formula  symmetry  functional  result
Mg₂RaSe₃  Immm, #71  r2SCAN + SOC  hole-band spin splitting 0.00 meV; coefficient α of the SOC-induced valence-band spin splitting 0.00 eV Å; spin-splitting energy ΔE (CB) 0.00 meV; SOC-induced spin-splitting parameter α (conduction band) 0.00 eV Å
Hg₂Mg₂OF₆  Fd3̄m, #227  r2SCAN + SOC  hole-band spin splitting 0.00 meV; coefficient α of the SOC-induced valence-band spin splitting 0.00 eV Å; spin-splitting energy ΔE (CB) 0.00 meV; SOC-induced spin-splitting parameter α (conduction band) 0.00 eV Å
α-B₂O₃  P3₁21, #152  r2SCAN + SOC  hole-band spin splitting 7 meV; spin-splitting energy ΔE (CB) 0.00 meV
LaSiF₇  P2₁/m, #11  r2SCAN + SOC  hole-band spin splitting 0.00 meV; coefficient α of the SOC-induced valence-band spin splitting 0.00 eV Å; spin-splitting energy ΔE (CB) 0.00 meV; SOC-induced spin-splitting parameter α (conduction band) 0.00 eV Å
CdHgK₂Br₆  R3, #146  r2SCAN + SOC  hole-band spin splitting 0.00 meV; coefficient α of the SOC-induced valence-band spin splitting 0.09 eV Å; spin-splitting energy ΔE (CB) 0.00 meV
InAuSe₂  I4̄2m, #121  r2SCAN + SOC  hole-band spin splitting 140 meV; spin-splitting energy ΔE (CB) 0.00 meV; SOC-induced spin-splitting parameter α (conduction band) 0.10 eV Å
Ag₄TeO₅  I4/m, #87  r2SCAN + SOC  hole-band spin splitting 0.00 meV; coefficient α of the SOC-induced valence-band spin splitting 0.00 eV Å; spin-splitting energy ΔE (CB) 0.00 meV; SOC-induced spin-splitting parameter α (conduction band) 0.00 eV Å
C₂H₆ClN₅  P2₁2₁2₁, #19  r2SCAN + SOC  hole-band spin splitting 0.00 meV; spin-splitting energy ΔE (CB) 0.00 meV